O2 on S's site in free-standing monolayer 1T-HfS2 was studied in HSE06 (remark: the carrier is lower when delocalised; the same atoms are lower as another defect; one charge is never the lowest in HSE06 (negative U); a charge is only barely stable; such values missed their lab check), where its transition level above valence band (+2/+1) equals 0.28 eV, its transition level below conduction band (+2/+1) equals 1.90 eV and its transition level relative to the vacuum level (+2/+1) equals -6.77 eV.
Within HSE06, a Li atom occupying a Si lattice site in beta-Si$_{3}$N$_{4}$ (remark: the host's gap may be too narrow) is found to have a transition level above valence band (0/-1) of 0.83 eV, a transition level below conduction band (0/-1) of 4.94 eV, a transition level above valence band (-1/-2) of 1.47 eV, a transition level below conduction band (-1/-2) of 4.29 eV, a transition level above valence band (-2/-3) of 2.24 eV and a transition level below conduction band (-2/-3) of 3.53 eV.
intralayer S_i in freestanding 1L-WS$_{2}$ (2H, biaxial strain ε = +4%) was studied in dielectric-dependent range-separated hybrid r²SCAN (remark: the same atoms are lower as another defect; an unsure charge correction; such values missed their lab check), where its transition level above valence band (0/-2) equals 2.10 eV, its transition level below conduction band (0/-2) equals -0.19 eV and its transition level relative to the vacuum level (0/-2) equals -4.07 eV.
An As atom occupying an Al lattice site in α-Al$_{2}$O$_{3}$ (space group R$\bar{3}$c) (ground-state structure at each charge state q) was studied in HSE06 (remark: not checked against measurements), where its transition level above valence band (+2/0) equals 3.75 eV, its pressure coefficient of the transition level's height above the valence band (+2/0) equals 21 meV/GPa and its pressure coefficient of the transition level's depth below the conduction band (+2/0) equals 31 meV/GPa.
Within r²SCAN+rVV10, Cu on Pd's site in free-standing monolayer PdSe2 (pentagonal) (remark: such values missed their lab check) is found to have a transition level above valence band (+1/0) of 0.12 eV, a transition level below conduction band (+1/0) of 1.49 eV, a transition level relative to the vacuum level (+1/0) of -5.49 eV, a transition level above valence band (0/-1) of 1.68 eV, a transition level below conduction band (0/-1) of -0.07 eV and a transition level relative to the vacuum level (0/-1) of -3.93 eV.
A B interstitial defect in monoclinic HfO$_{2}$ (spin magnetic moments of 1 and 0 μB in charge states 0 and -1, respectively) was studied in HISS (remark: one charge is never the lowest (negative U); this method missed its lab check), where its transition level above valence band (0/-1) equals 5.48 eV and its transition level below conduction band (0/-1) equals 1.10 eV.
Within r²SCAN, O interstitial in amorphous InGaZnO$_{4}$ (cooling rate 270 K/ps) (at a site where it rests at charge 0 as a peroxide ion, with O bonded to Zn at 2.00 Å, In at 2.07 Å, Ga at 2.30 Å, and O bonded to Ga at 1.95 Å, In at 2.31 Å, In at 2.56 Å) (remark: a learned potential made the glass; not checked against measurements, and a related check on crystals missed; one site in one model; includes a lasting rearrangement of the glass) is found to have a transition level above valence band (0/-2) of 0.55 eV.
A Si atom occupying an As lattice site in CuAu-I GaAlAs$_{2}$ (ordered alloy) was studied in r²SCAN with HSE06 band edges (remark: may be too deep; only probably shallow; this method missed its lab check), where its transition level above valence band (0/-1) equals 0.10 eV and its transition level below conduction band (0/-1) equals 1.74 eV.
Cl on Se's site beside Cl on Se's site in the same plane in free-standing monolayer 2H-WSe2 was studied in rev-vdW-DF2 (remark: such values missed their lab check), where its transition level above valence band (0/-1) equals 1.57 eV, its transition level below conduction band (0/-1) equals 0.03 eV and its transition level relative to the vacuum level (0/-1) equals -3.75 eV.
Within r²SCAN+rVV10 with HSE06 band edges, a Fe atom occupying an In lattice site in InP (remark: less sure for a partly filled d or f shell; this method missed its lab check) is found to have a transition level above valence band (0/-1) of 0.92 eV and a transition level below conduction band (0/-1) of 0.50 eV. In the lab, InP (F-43m) shows a defect level above the valence band of 0.7 eV (for Fe, deep acceptor) and a defect level below the conduction band of 0.65 eV (for Fe, deep acceptor).
Within r²SCAN+rVV10 on r²SCAN geometries, La dissolved interstitially in amorphous silicon nitride SiN:H with 20% H (ensemble mean over amorphous models, lowest-energy site in each) (remark: not checked against measurements; the glass is a bond-switching model; charge or spin leaves the guest in some cells; the guest binds to a flaw of the glass in some cells) is found to have a transition level above valence band (+1/0) of 3.07 eV.
Within dielectric-dependent range-separated hybrid r²SCAN, Re on Mo's site beside O on S's site in free-standing monolayer 2H-MoS2 (remark: such values missed their lab check) is found to have a transition level above valence band (+1/0) of 1.79 eV, a transition level below conduction band (+1/0) of 0.96 eV and a transition level relative to the vacuum level (+1/0) of -4.87 eV.